Task: estimate the HSE06 result for Ga on Ti's site next to a vacancy of O in rutile TiO2 in P42/mnm (charge 0, spin 1/2, about C1 symmetry, nucleus: Ti with 6 O at 1.84 to 2.06 Å, 2.82 Å from the atom with the most spin) (remark: not checked against measurements; the defect's images may have set the spin's place).
Answer: nuclear quadrupole coupling constant CQ of ⁴⁷Ti 20.1 MHz and asymmetry parameter η 0.33

Q: What does DD-PBE0 on HSE06 geometries give for Ga on Zr's site next to Ti on Zr's site in monoclinic ZrO2 in P21/c (charge 0, spin 1/2, about C1 symmetry, nucleus: Ti with 7 O at 1.85 to 2.48 Å, part of the defect, 1.96 Å from the atom with the most spin) (remark: not checked against measurements; a lower, rearranged state exists)?
A: The nuclear quadrupole coupling constant CQ of ⁴⁷Ti is 24.2 MHz.

Q: What does r2SCAN on HSE06 geometries give for a Mo dopant on a Ti site (MoTi) in tetragonal strontium titanium oxide in #140 (charge -1, spin 3/2, about C4h symmetry, nucleus: Ti with 6 O at 1.88 to 1.99 Å, 3.9 Å from the atom with the most spin, mean of 6 alike) (remark: not checked against measurements; some of the distortion may be the host's own)?
A: The nuclear quadrupole coupling constant CQ of ⁴⁷Ti is -11.5 MHz.

Q: What does DD-PBE0 on HSE06 geometries give for a Ti dopant on an Y site (TiY) in cubic yttrium(III) oxide (charge +2, spin 1/2, on the Y site with 6 O at a mean 2.28 Å, about C1 symmetry, nucleus: Ti with 5 O at 1.85 to 2.13 Å, part of the defect, 2.93 Å from the atom with the most spin) (remark: not checked against measurements)?
A: The nuclear quadrupole coupling constant CQ of ⁴⁷Ti is 18.6 MHz.